Computed values

## SnGe4 [R3m], +0.8% uniaxial strain along [0001]
DFT-HSE06 results
mean density of states in a window of roughly ±0.2 eV centred on EF: 0.020 states/eV per atom
strain energy per atom: 0.669 meV per atom
longitudinal stress in uniaxial tension (+) or compression (−): 1.043 GPa

## CaLaAl2Si2 [P-3m1]
DFT-r2SCAN results
mean density of states in a window of roughly ±0.2 eV centred on EF: 0.400 states/eV per atom
direction-averaged Drude plasma frequency: 3.414 eV
bare in-plane plasma frequency ωp,ab: 3.594 eV
Drude plasma frequency for light polarized along c: 3.023 eV
direction-averaged resistivity scaling figure of merit (ρ0λ): 21.90 10⁻¹⁶ Ω m²
product of resistivity and electron mean free path in the ab plane: 19.15 10⁻¹⁶ Ω m²

## PtAu3 [P4/mmm], on the lattice of NiAu3
DFT-PBEsol results
mean density of states in a window of roughly ±0.2 eV centred on EF: 0.335 states/eV per atom
average Fermi velocity: 9.259 10⁵ m/s

## MgCu2-type BaPt2
DFT-HSE06 results
mean density of states in a window of roughly ±0.2 eV centred on EF: 0.360 states/eV per atom